Calculated properties

Sb interstitial in a-TaB2, relaxed from the largest voids, mean over sites / PBEsol on r2SCAN geometries (remark: not checked against measurements; a learned potential made the glass) / solution energy (against bulk Sb): 3.36 eV
TiSi (Pnma, #62), Re atom occupying a Si lattice site, rich limits set by the pure elements or spontaneous vacancies, ignoring other compounds / PBEsol on r2SCAN geometries (remark: not checked against measurements) / solution energy (Ti-rich, Re from bulk Re): 0.94 eV / solution energy (Si-rich, Re from bulk Re): 2.65 eV
Ag interstitial in a-Al3O3N, charge +2, Fermi level at mid-gap, mean over cells' lowest sites / r2SCAN+rVV10 on r2SCAN geometries (remark: not checked against measurements; a learned potential made the glass; charge or spin leaves the guest in some cells) / solution energy (against bulk Ag): 3.15 eV / solution energy (against a free Ag atom): -0.02 eV
NbC (Fm-3m, #225), Cd atom occupying a C lattice site, rich limits set by the pure elements or spontaneous vacancies, ignoring other compounds / r2SCAN meta-GGA (remark: not checked against measurements) / solution energy (Nb-rich, Cd from bulk Cd): 6.12 eV / solution energy (C-rich, Cd from bulk Cd): 6.18 eV